Calculated properties

[r2SCAN meta-GGA] Cs3(B12H12)Cl (R-3m) (remark: without LO-TO splitting): top optical phonon = 2606 cm⁻¹
[r2SCAN meta-GGA] Na2ZnSi3O8 (P21) (remark: without LO-TO splitting): top optical phonon = 1093 cm⁻¹
[r2SCAN meta-GGA] Cs2NbF6 (P-3m1) (remark: without LO-TO splitting): top optical phonon = 580 cm⁻¹
[r2SCAN meta-GGA] YMoN3 (P21/m) (remark: without LO-TO splitting): top optical phonon = 953 cm⁻¹
[r2SCAN meta-GGA] CuCoGeS4 (Imma) (remark: without LO-TO splitting): top optical phonon = 417 cm⁻¹
[r2SCAN meta-GGA] AgBi2VO6 (R3) (remark: without LO-TO splitting): top optical phonon = 721 cm⁻¹
[r2SCAN meta-GGA] CaBi2F11 (Ibam) (remark: has imaginary modes; without LO-TO splitting): top optical phonon = 536 cm⁻¹
[r2SCAN meta-GGA] LaIn(AsO4)2 (I-4) (remark: without LO-TO splitting): top optical phonon = 813 cm⁻¹
[r2SCAN meta-GGA] BiPdSbO6 (P312) (remark: without LO-TO splitting): top optical phonon = 648 cm⁻¹
[r2SCAN meta-GGA] Sc3Ni2Si3 (Cmcm) (remark: without LO-TO splitting): top optical phonon = 390 cm⁻¹
[r2SCAN meta-GGA] Ag3SnP7 (P21/m) (remark: without LO-TO splitting): top optical phonon = 467 cm⁻¹
[r2SCAN meta-GGA] AgBiF4 (P4/mmm) (remark: without LO-TO splitting): top optical phonon = 372 cm⁻¹